| compound | symmetry | case | theory | remark | surface formation energy [J m⁻²] |
|---|---|---|---|---|---|
| (0001) trigonal Ag3 Cs2 surface | No. 164 | - | GGA-PBEsol | - | 0.1 |
| (10-11) rhombohedral Cs6 Sn6 Tl6 Zn1 surface | No. 148 | - | GGA-PBEsol | - | 0.1 |
| (001) orthorhombic Ni1 Si2 Tb1 surface | No. 63 | nonmagnetic calculation | r²SCAN | - | 1.5 |
| (100) tetragonal P1 S2 Sc4 Si1 surface | No. 139 | - | GGA-PBEsol | - | 0.8 |
| KPOF5 | P-1 | (1-10) surface | r2SCAN+rVV10 | - | 0.2 |
| CuGaSi2As4 | I-4 | (211) surface | r²SCAN | - | 0.8 |
| (112) tetragonal Ga1 Mg2 N4 Sb1 surface | No. 121 | - | r²SCAN | may be polar | 1.6 |
| (105) tetragonal Si6 Ta2 W1 surface | No. 139 | - | r2SCAN+rVV10 | - | 2.5 |